| crystal | symmetry | case | method | remark | result |
|---|---|---|---|---|---|
| disilicon dinitride oxide | #36 | O-site F | DFT-HSE06 | - | transition level above valence band (+1/-1) 3.88 eV; transition level below conduction band (+1/-1) 2.72 eV |
| Y$_{2}$Mo$_{4}$O$_{15}$ | #14 | O vacancy, Wyckoff site 4e at 0.28, 0.65, 0.08, growth conditions giving the lowest defect formation energy | r2SCAN with HSE06 band edges | further charges may be stable | formation energy with Fermi level in mid gap 0.23 eV |
| (100)-oriented YBi(AsO$_{4}$)$_{2}$ surface | #119 | terminated by 2 O, with YBiAs$_{2}$O$_{4}$ beneath | DFT-r2SCAN | - | tensile surface stress averaged over directions 1.0 N/m |
| Mg$_{3}$ZnTe$_{4}$ | #215 | Zn-site Al, in the growth limit that most favours this defect | r2SCAN+rVV10 with HSE06 band edges | - | formation energy with Fermi level at valence band top (charge +1) -1.37 eV; formation energy with Fermi level at valence band top (charge -1) 3.71 eV |
| beta-lithium orthotantalate | - | O-site F, Wyckoff position 8f (0.2, 0.12, 0.37) | r2SCAN with HSE06 band edges | further charges may be stable | unpaired electrons (charge +1) 0.00; unpaired electrons (charge 0) 1; unpaired electrons (charge -1) 0.00 |
| rutile SnO2 | P42/mnm | Au on Sn's site, in the growth that favours it most | r2SCAN with HSE06 band edges | further charges may be stable | formation energy with Fermi level at valence band top (charge +1) 1.31 eV; formation energy with Fermi level at valence band top (charge -1) 6.02 eV |
| zinc blende SiGe | #216 | H in an interstitial position neighboring Si-site C, ordered arrangement of the alloy atoms | DFT-HSE06 | C_Si–H_i(+1) can rearrange into a lower defect; C_Si–H_i can rearrange into a lower defect; C_Si(0) can rearrange into a lower defect | binding energy (positive if they attract) (C_Si(0) + H_i(+1) → C_Si–H_i(+1)) 0.85 eV |
| foordite (tin niobate) | - | Nb vacancy | DFT-HSE06 | - | transition level above valence band (0/-1) 0.71 eV; transition level below conduction band (0/-1) 1.79 eV; transition level above valence band (-1/-3) 1.22 eV; transition level below conduction band (-1/-3) 1.29 eV; transition level above valence band (-3/-5) 1.85 eV; transition level below conduction band (-3/-5) 0.65 eV |
| CdO$_6$Sr$_2$W (010) | P2$_1$/c, no. 14 | O termination above O | DFT-r2SCAN | - | surface energy 1.05 J/m2 |
| α-alumina | #167 | Al-site Zr neighboring O-site Cl | DFT-r2SCAN | - | lowest energy found relative to the nearest pair (charge +2, 3.22 Å apart) -0.13 eV; lowest energy found relative to the nearest pair (charge +2, 3.43 Å apart) -0.12 eV; lowest energy found relative to the nearest pair (charge +2, 3.56 Å apart) 0.01 eV; lowest energy found relative to the nearest pair (charge +2, 3.86 Å apart) 0.01 eV; lowest energy found relative to the nearest pair (charge +2, 4.16 Å apart) 0.05 eV; lowest energy found relative to the nearest pair (charge +2, 4.33 Å apart) 0.05 eV |
| TiO2(B) | C2/m | interstitial Ti | r2SCAN with HSE06 band edges | further charges may be stable | unpaired electrons (charge +4) 0.00; unpaired electrons (charge +3) 1; unpaired electrons (charge +2) 2 |
| NbMoS$_{4}$ | #35 | - | r2SCAN+rVV10 | - | nearest neighbours (Mo–S) 2.41 Å; nearest neighbours (Nb–S) 2.45 Å |
| epsilon-Au$_{3}$In | - | - | DFT-r2SCAN | - | nearest neighbours (Au–In) 2.92 Å |
| (01$\bar{1}$2)-oriented Mo$_{6}$Co$_{7}$ mu phase surface | - | Mo$_{2}$Co$_{2}$-terminated, with Co beneath | DFT-r2SCAN | - | moment within spheres of topmost atoms (Co) 1.93 μB |
| (010)-oriented Ag$_{2}$GeS$_{3}$ surface | #9 | Ag-terminated, with S beneath, from the bulk band edges | DFT-HSE06 | - | ionization energy 6.13 eV |
| (0001)-oriented TlTmSe$_{2}$ surface | #166 | terminated by a half layer of Tl, with Se beneath, from the bulk band edges | r2SCAN+rVV10 | 4f levels left out | ionization energy 3.63 eV |
| (110)-oriented L12 FePd$_{3}$ surface | - | terminated by a half layer of FePd, with 2 Pd beneath | DFT-r2SCAN | - | outer atoms move out from slab middle (Fe) -0.30 Å; outer atoms move out from slab middle (Pd) -0.10 Å |
| Ge2TeS | P21/m | (001) surface, ending in S over Ge, from the bulk band edges | DFT-r2SCAN | - | electron affinity 4.22 eV |
| BaMg$_{2}$P$_{2}$ | #164 | P vacancy | r2SCAN+rVV10 with HSE06 band edges | further charges may be stable | transition level above valence band (+3/+2) 0.03 eV; transition level below conduction band (+3/+2) 1.76 eV; transition level above valence band (+2/+1) 0.62 eV; transition level below conduction band (+2/+1) 1.17 eV; transition level above valence band (+1/0) 1.76 eV; transition level below conduction band (+1/0) 0.03 eV |
| (010)-oriented strontium pyrotantalate surface | #63 | Sr-terminated, with 2 O beneath, from the bulk band edges | DFT-r2SCAN | - | ionization energy 6.66 eV |
| K$_{6}$Na$_{3}$GaSb$_{4}$ | #194 | Na-on-Ga antisite | r2SCAN+rVV10 with HSE06 band edges | - | emission width at 300 K (electron capture at charge 0) 0.25 eV |
| Sc3GaO6 | R-3 | interstitial Ga, in the growth that favours it most | r2SCAN with HSE06 band edges | further charges may be stable | formation energy with Fermi level in mid gap 3.07 eV |
| AgZn$_{2}$GaSe$_{4}$ | #121 | Ag hopping between interstitial positions, ion charge: 1, path: the easiest | HSE06 on a learned potential's paths | - | migration barrier 0.21 eV |
| (101)-oriented CaIn surface | #139 | terminated by 2 In, with Ca beneath | DFT-r2SCAN | - | outer atoms move out from slab middle (In) -0.25 Å |
| α-magnesium sesquicarbide | - | C-site B, Wyckoff position 2a at (0, 0, 0), chemical potentials most favourable to the defect | r2SCAN with HSE06 band edges | further charges may be stable | formation energy with Fermi level in mid gap 0.41 eV |
| Sr$_{2}$CaO$_{3}$ | #164 | H in an interstitial position | DFT-HSE06 | - | transition level above valence band (+1/-1) 3.57 eV; transition level below conduction band (+1/-1) 1.30 eV |
| LaV$_{2}$O$_{6}$(IO$_{3}$) | #57 | vanadium-site Ni, Wyckoff position 4c at (0.47, 0.25, 0), chemical potentials set by the host's decomposition phases | r2SCAN with HSE06 band edges | - | formation energy with Fermi level in mid gap 2.18 eV |
| RbDyO$_{2}$ | #166 | Rb-site Ba | r2SCAN with HSE06 band edges | further charges may be stable | unpaired electrons (charge +1) 0.00; unpaired electrons (charge 0) 1 |
| SrSnSiS4 | P21/m | (001) surface, ending in Sn over S, from the bulk band edges | DFT-HSE06 | - | electron affinity 2.82 eV |
| (001)-oriented CoGa$_{2}$Se$_{4}$ surface | #82 | terminated by a half layer of Ga, with 2 Se beneath, from the bulk band edges | DFT-r2SCAN | - | electron affinity 4.50 eV |
| (010)-oriented SrAgVO$_{4}$ surface | #11 | O-terminated, with SrAgVO$_{2}$ beneath | DFT-r2SCAN | - | filled surface states above valence top 0.13 eV; tensile surface stress averaged over directions 0.7 N/m |
| K$_{2}$AgAs$_{3}$Se$_{6}$ | #14 | Se self-interstitial | r2SCAN+rVV10 with HSE06 band edges | further charges may be stable | transition level above valence band (+2/+1) 0.33 eV; transition level below conduction band (+2/+1) 1.80 eV; transition level above valence band (+1/0) 0.45 eV; transition level below conduction band (+1/0) 1.69 eV; transition level above valence band (0/-2) 1.45 eV; transition level below conduction band (0/-2) 0.69 eV |